Calculations on the reaction MoF6 → MoF5* + F* at a full inhibitor layer of (dimethylamino)trimethylsilane (bound by SiMe3(NMe2) → SiC5H14N* + ½ H2; 2.0 per nm²) on bare W(110) surface (A = 1.48 nm² per cell) with r2SCAN+rVV10 (remark: not checked against measurements; the inhibitors move aside, over an unknown barrier) yield a ΔE, separated reactants → adsorbed products of -4.64 eV.
Calculations on the reaction OH* + PhPO3H2 → C6H6O3P* + H2O (PhPO3H2 = phenylphosphonic acid) on model SiOCH: methylated a-SiO₂, 2.8 Si-CH₃ nm⁻², 1.4 OH nm⁻² (A = 1.45 nm² per cell) with rev-vdW-DF2//r2SCAN+rVV10 (remark: not checked against measurements; one patch of a glass that a learned potential made; the slab may have a lower form) yield a ΔE, separated reactants → adsorbed products of -0.73 eV, an overall reaction energy, separated reactants to separated products of -0.30 eV, an overall reaction energy, separated reactants to separated products (annealed surface) of -0.45 eV and a product desorption energy of 0.43 eV.
With rev-vdW-DF2//r2SCAN+rVV10, we obtain for the reaction MoCl5 → MoCl4* + Cl* on (1̄11) facet of monoclinic HfO₂ bearing 2.3 terminal and 2.3 bridging hydroxyl (OH) groups per square nanometer (A = 1.31 nm² per cell) (remark: not checked against measurements; other bonds change too) a ΔE, separated reactants → adsorbed products of -3.16 eV.
With optB88-vdW//r2SCAN+rVV10, we obtain for the reaction O-H* + Ru(EtCp)2 → O-Ru(EtCp)* + EtCpH (Ru(EtCp)2 = bis(ethylcyclopentadienyl)ruthenium) at a full inhibitor layer of butanethiol (bound by BuSH + OH* → C4H9S* + H2O; 4.1 per nm²), less one molecule per cell, on OH-terminated a-MoO₃ (4.1 OH/nm²) as a model for molybdenum native oxide (A = 1.46 nm² per cell) (remark: not checked against measurements; one patch of a glass that a learned potential made; other bonds change too) an overall reaction energy, separated reactants to separated products of -0.09 eV.
Calculations on the reaction Si(nPr)(OMe)3 → Si(nPr)(OMe)2* + OMe* (Si(nPr)(OMe)3 = trimethoxy(propyl)silane) on bare Co(0001) (1.47 nm² cell) with optB88-vdW//r2SCAN+rVV10 (remark: not checked against measurements) yield a reaction energy before product desorption, relative to the separated reactants, with the surface annealed of -1.27 eV.
With HSE06-D3(BJ)//r2SCAN+rVV10, we obtain for the reaction [C6H6N]* + HfCl4 → Cl* + [C6H6N]HfCl3 at a full inhibitor layer of aniline (bound by aniline → C6H6N* + H*; 2.7 per nm²), less one molecule per cell, on bare amorphous Al2O3 (1.11 nm² cell) (remark: not checked against measurements; one patch of a glass that a learned potential made) an overall reaction energy, separated reactants to separated products of 0.36 eV.
Calculations on the reaction Mo(cht)(CO)3 → C10H7MoO3* + H* (by C-H scission, on the surface's metal atoms; Mo(cht)(CO)3 = tricarbonyl(cycloheptatriene)molybdenum) at a full inhibitor layer of 3-hexyne (bound by hexyne → C6H9* + ½ H2; 2.8 per nm²), less one molecule per cell, on bare TiN(100) (1.78 nm² cell) with r2SCAN+rVV10 (remark: not checked against measurements; other bonds change too) yield a ΔE, separated reactants → adsorbed products of -0.08 eV.
Calculations on the reaction C8H18O3P* + H* → C8H18 + HO3P* at a full inhibitor layer of octylphosphonic acid (bound by OctPO3H2 + NH2* → PC8H18O3* + NH3; 4.3 per nm²) on amorphous Si₃N₄ with 4.3×10¹⁴ cm⁻² NH₂ and 4.3×10¹⁴ cm⁻² NH (A = 1.16 nm² per cell) with optB88-vdW//r2SCAN+rVV10 (remark: r2SCAN+rVV10 missed its lab check on layers' densities and losses; its edge-sharing tetrahedra may be unusually reactive; one patch of a glass that a learned potential made; other bonds change too; the slab has a lower form) yield a heat of reaction at the DFT energy level (ΔE), to adsorbed products of 2.41 eV, an E_rxn, separated final state of 3.38 eV and a product desorption energy of 0.97 eV.
Calculations on the reaction Mo(NMe2)3* + H2 → MoH(NMe2)2* + HNMe2 on Si(100)-(2×1), with one H on each dimer atom, carrying the product of Si-H* + Mo(NMe2)4 → Si-Mo(NMe2)3* + HNMe2 (1.18 nm² cell) with r2SCAN+rVV10 (remark: not checked against measurements; the precursor's own reaction is doubtful) yield a ΔE, separated reactants → adsorbed products of 0.14 eV, an overall reaction energy, separated reactants to separated products of 0.79 eV and a product desorption energy of 0.66 eV.
With HSE06-D3(BJ)//r2SCAN+rVV10, we obtain for the reaction Ru(CO)3(dmbd·H)* + H2 → Ru(CO)2(dmbd·H)(H2)* + CO on amorphous WO3 with 4.1 OH per nm² (a model of tungsten's native oxide), carrying the product of O-H* + Ru(dmbd)(CO)3 → O-Ru(CO)3(dmbd·H)* (A = 1.46 nm² per cell) (remark: not checked against measurements; one patch of a glass that a learned potential made) a ΔE, separated reactants → adsorbed products of 0.67 eV, an overall reaction energy, separated reactants to separated products of 0.91 eV and a product desorption energy of 0.23 eV.
Calculations on the reaction RuO4 → RuO4* (between the inhibitors) at a full inhibitor layer of butanoic acid (bound by nPrCOOH → C4H7O2* + ½ H2; 6.3 per nm²), less one molecule per cell, on bare Ru(0001) surface (A = 1.57 nm² per cell) with optB88-vdW//r2SCAN+rVV10 (remark: not checked against measurements; its electronic state is in doubt; the inhibitors move aside, over an unknown barrier) yield a ΔE, separated reactants → adsorbed products of -4.08 eV.
With r2SCAN+rVV10, we obtain for the reaction O-H* + Ru(tmm)(CO)3 → O-Ru(CO)3(tmm·H)* (Ru(tmm)(CO)3 = tricarbonyl(trimethylenemethane)ruthenium) at a full inhibitor layer of butanethiol (bound by BuSH + OH* → C4H9S* + H2O; 5.7 per nm²), less one molecule per cell, on Co native oxide surface model: wurtzite CoO(0001), 5.7 OH/nm², all bridging (A = 1.40 nm² per cell) (remark: not checked against measurements; other bonds change too) a ΔE, separated reactants → adsorbed products of 0.92 eV.
Calculations on the reaction Ru(tmm)(CO)3 → Ru(tmm)(CO)2* + CO* (Ru(tmm)(CO)3 = tricarbonyl(trimethylenemethane)ruthenium) on bare W₂N(001) isostructural with tetragonal β-Mo₂N (A = 1.46 nm² per cell) with RPBE//r2SCAN+rVV10 (remark: not checked against measurements; its electronic state is in doubt; the slab has a lower form) yield a ΔE, separated reactants → adsorbed products of -2.02 eV.
With optB88-vdW//r2SCAN+rVV10, we obtain for the reaction RuO4 → RuO3* + O* at a full inhibitor layer of butyltrihydroxysilane (bound by Si(nBu)(OH)3 → SiC4H11O3* + ½ H2; 5.4 per nm²), less one molecule per cell, on bare Cu(111) surface (A = 1.48 nm² per cell) (remark: not checked against measurements; the inhibitors move aside, over an unknown barrier; the reference layer relaxed to a lower form) a ΔE, separated reactants → adsorbed products of -1.11 eV.
With ωB97M-V//r2SCAN+rVV10, we obtain for the reaction Mo(cht)(CO)3 → Mo(cht)(CO)2* + CO (Mo(cht)(CO)3 = tricarbonyl(cycloheptatriene)molybdenum) on hydroxylated m-ZrO₂(1̄11) with 4.5 × 10¹⁴ bridging OH/cm² (A = 1.33 nm² per cell) (remark: not checked against measurements) a ΔE, separated reactants → adsorbed products of -0.50 eV, an overall reaction energy, separated reactants to separated products of -0.32 eV and a product desorption energy of 0.17 eV.
With rev-vdW-DF2//r2SCAN+rVV10, we obtain for the reaction O-H* + RuO4 → O-RuO3(OH)* on rutile SnO₂(110), hydroxylated (terminal OH: 4.7 nm⁻², bridging OH: 4.7 nm⁻²) (A = 1.29 nm² per cell) (remark: not checked against measurements; includes a surface proton's move; sensitive to the slab's thickness; the product is barely a minimum) a ΔE, separated reactants → adsorbed products of 0.72 eV.
Calculations on the reaction O-[C3H9Si]* + HfCl4 → O-HfCl3* + [C3H9Si]Cl at a full inhibitor layer of (dimethylamino)trimethylsilane (bound by SiMe3(NMe2) + H* → SiC3H9* + C2H7N; 2.8 per nm²) on hydroxylated wurtzite ZnO(0001) (5.6 bridging OH/nm²) (A = 1.44 nm² per cell) with r2SCAN+rVV10 (remark: not checked against measurements; the polar slab has an unscreened field) yield an overall reaction energy, separated reactants to separated products of -1.55 eV.
With optB88-vdW//r2SCAN+rVV10, we obtain for the reaction MoO2Cl2 → MoO2Cl* + Cl* at a full inhibitor layer of butyltrihydroxysilane (bound by Si(nBu)(OH)3 → SiC4H11O3* + ½ H2; 5.2 per nm²) on bare Mo(110) surface (A = 1.54 nm² per cell) (remark: not checked against measurements; includes a rearrangement of the surface; the inhibitors move aside, over an unknown barrier; the reference layer relaxed to a lower form) a ΔE, separated reactants → adsorbed products of 0.64 eV.
Calculations on the reaction [C6H6N]* + HfCl4 → Cl* + [C6H6N]HfCl3 at a full inhibitor layer of aniline (bound by aniline + OH* → C6H6N* + H2O; 3.3 per nm²), less one molecule per cell, on (0001)-oriented hexagonal La₂O₃ with a hydroxyl-terminated surface carrying 10.0 OH sites per nm² (A = 1.20 nm² per cell) with HSE06-D3(BJ)//r2SCAN+rVV10 (remark: not checked against measurements; the slab has a lower form; the surface has many forms, and lower ones may exist) yield an overall reaction energy, separated reactants to separated products of -0.34 eV.